Simulation summary

We ran MACE-MPA-0 (machine-learned potential) on Cu3AsSe4 (I-42m) (+1.5% biaxial strain in the (110) plane, other dimensions held) and found that its energy relative to the unstrained cell is 3.525 meV/atom and its mean in-plane stress, positive in tension is 1.639 GPa.
We ran r2SCAN on CaTiIrAl (P4/nmm) and found that its lattice constant a is 4.628 Å, its lattice constant c is 6.474 Å, its density is 7.356 g/cm³, its mean distance to the nearest neighbour is 2.750 Å, its shortest distance from Ti to its first shell of neighbours is 2.717 Å and its longest distance from Ti to its first shell of neighbours is 2.867 Å.
When Cd2WNbN4 (P-6m2) (at 5 GPa) is calculated with WC, the density of states within about 0.2 eV of the Fermi level is 0.351 states/eV per atom.
When Ba2Li6In (P-3m1) (-3% uniaxial strain along [0001]) is calculated with PET-OMat-S (machine-learned potential), the energy relative to the unstrained cell is 1.478 meV/atom and the uniaxial stress, positive in tension is -0.523 GPa.
When Ni4InSn2Sb (Pmm2) (on the lattice of Au4InSn2Sb) is calculated with PBEsol (remark: doubtful: a control may not isolate what it is meant to, or may not be quite as described), the density of states within about 0.2 eV of the Fermi level is 0.914 states/eV per atom.
When ordered CdSe0.5Te0.5 (P3m1) is calculated with PET-OMAD-S (machine-learned potential), the volume is 31.1 Å³ per atom.
When LaIr2Zn2 (I4/mmm) is calculated with rev-vdW-DF2, the density of states within about 0.2 eV of the Fermi level is 0.441 states/eV per atom.
We ran r2SCAN+D3(BJ) on Te2PtS6 (C2/m) (+0.75% uniaxial strain along [010]) and found that its energy relative to the unstrained cell is 0.440 meV/atom and its uniaxial stress, positive in tension is 0.800 GPa.
We ran PBEsol on NbMo8 (I4/mmm) and found that its volume is 15.5 Å³ per atom.
We ran PBEsol on EuRu2SiP (I4mm) and found that its density of states within about 0.2 eV of the Fermi level is 1.174 states/eV per atom, its spin polarisation near the Fermi level is 67.73 % and its largest spin moment on one atom is 6.411 μB.
When HfPd2Al (P63/mmc) is calculated with PBEsol, the density of states within about 0.2 eV of the Fermi level is 0.554 states/eV per atom.
When ZrW2C2 (Immm) is calculated with r2SCAN, the volume is 13.4 Å³ per atom.
We ran PBEsol on CeIrAl4Ga2 (P4/mmm) (remark: doubtful: the average over energy may be far from the value at the Fermi level itself, and can even change the other way) and found that its density of states within about 0.2 eV of the Fermi level is 0.893 states/eV per atom.
When MnCoNi6 (Pmm2) (-0.75% uniaxial strain along [001]) is calculated with PBEsol, the lattice constant a is 4.015 Å, the lattice constant b is 4.950 Å, the lattice constant c is 4.256 Å, the density is 9.150 g/cm³, the mean distance to the nearest neighbour is 2.439 Å and the shortest distance from Co to its first shell of neighbours is 2.443 Å.
When Ti2Co3Ni2Al3 (P4mm) is calculated with r2SCAN, the density of states within about 0.2 eV of the Fermi level is 0.585 states/eV per atom, the spin polarisation near the Fermi level is 14.25 % and the largest spin moment on one atom is 1.234 μB.
We ran r2SCAN+D3(BJ) on CdClI (P-1) and found that its lattice constant a is 4.113 Å, its lattice constant b is 6.870 Å, its lattice constant c is 7.246 Å, its density is 4.984 g/cm³ and its mean distance to the nearest neighbour is 2.738 Å.
We ran r2SCAN+D3(BJ) on CaSbS3 (R-3) and found that its formation energy is -1.02 eV per atom.
When RuPtRhAl (F-43m) is calculated with HSEsol, the mean Fermi velocity is 2.747 10⁵ m/s.
When CaGa2GeO6 (R-3) is calculated with AK13, the computed band gap is 5.24 eV.
We ran PBEsol on Cu2GeTe3 (Imm2) (at 2 GPa) and found that its volume is 25.4 Å³ per atom.
We ran HSE06 on MgScRhPt (P-42m) (remark: doubtful: it includes the strain energy of another functional's geometry) and found that its energy relative to the F-43m order is -5.641 meV/atom.
When Li4Co3IrTe8 (R-3m) is calculated with PBEsol (remark: without LO-TO splitting), the highest zone-center phonon frequency is 432 cm⁻¹.
When Rh2CoGe (I4/mmm) is calculated with PET-OMat-S (machine-learned potential) (remark: without LO-TO splitting), the highest zone-center phonon frequency is 225 cm⁻¹.
When YMgAl4 (F-43m) is calculated with OFR2, the density of states within about 0.2 eV of the Fermi level is 0.675 states/eV per atom.
We ran r2SCAN on ZrAgF6 (Fm-3m) (remark: doubtful) and found that its volume is 18.6 Å³ per atom.
We ran BEEF-vdW on Fe5Pb (P-3m1) (on the lattice of Fe5Ge) and found that its density of states within about 0.2 eV of the Fermi level is 0.739 states/eV per atom, its spin polarisation near the Fermi level is -22.72 % and its largest spin moment on one atom is 2.421 μB.
We ran rVV10 on TiWS2Se2 (P-3m1) (on the lattice of NbWS2Se2) and found that its density of states within about 0.4 eV of the Fermi level is 0.306 states/eV per atom, its shear modulus (Hill average) is 24.52 GPa, its Young's modulus (Hill average) is 62.80 GPa, its elastic constant C11 is 157.6 GPa, its elastic constant C12 is 48.85 GPa and its elastic constant C13 is 10.77 GPa.
When ferroelectric LiTaO3 (+2% uniaxial strain along [1-100]) is calculated with HSE06, the mean transverse strain is -0.367 %.
We ran r2SCAN on K2AlF6 (P-3m1) (at 15 GPa) and found that its bulk modulus is 113 GPa.
When CdHg2Zn2Se5 (R3m) (on the lattice of CdHg2Zn2S5) is calculated with HSE06, the computed smallest direct gap is 0.950 eV.
We ran r2SCAN on Ni2AuSn4 (R-3m) (+1.2% biaxial strain in the (11-20) plane) and found that its volume is 20.0 Å³ per atom.
We ran r2SCAN on HgSb2SeSCl2 (Cm) (-1% biaxial strain in the (100) plane) and found that its computed smallest direct gap is 1.256 eV.